DFT results

formula  space group  theory  CIE 1976 lightness  colour parameter a*  colour coordinate b*  CIELAB chroma C*
orthorhombic Rh5Ir3  Pmm2  r2SCAN  92  -1  2  3
rhombohedral Sc4Ru2CuGa  R-3m  r2SCAN  73  -5  0.00  5
orthorhombic BaTaS3  Pnma  r2SCAN  54  -1  -18  18
Y8As3S4  C2/m  r2SCAN  58  7  4  9
hexagonal ErRh3B2  P6/mmm  r2SCAN  79  0.00  7  7
tetragonal ZrAuGe2  P4/nmm  r2SCAN  81  2  -1  2
orthorhombic Ni2Cu  Immm  r2SCAN  85  1  4  4
ScBC  P63/mmc  r2SCAN  78  1  1  1
HfZr2Co  Pnma  r2SCAN  80  -1  1  2
La8IrCu2  C2/m  r2SCAN  84  -2  8  8
hexagonal SrCuP  P63/mmc  r2SCAN  73  -3  1  3
rhombohedral GdAuAl4Ge2  R-3m  r2SCAN  75  -1  -2  3
tetragonal Cu6TiNbTe8  P-4m2  r2SCAN+rVV10  71  -5  9  10
Ba2PdGaAl6  R-3m  r2SCAN  82  -2  -3  4
tetragonal Ti2Ni2Ga  P42/mnm  r2SCAN  81  2  3  3
monoclinic Sr2IrP  P21/m  r2SCAN+rVV10  67  5  1  5
tetragonal Ca2Pt4Ge3As  P-4m2  r2SCAN  80  3  11  12
hexagonal Ti4SnGeN2  P-6m2  r2SCAN  78  -3  4  5
orthorhombic CaYCu2Ga4  Amm2  r2SCAN  81  0.00  5  5
Ta5Mo4Pt  P4/mmm  r2SCAN  80  2  5  5
orthorhombic Mg6PtAu2  Immm  r2SCAN  90  2  -2  2
orthorhombic Mn2C  Pnnm  r2SCAN  74  1  1  1
cubic VRu2Zn  Fm-3m  r2SCAN  85  2  -4  4
ScCu  Pnma  r2SCAN  75  3  1  3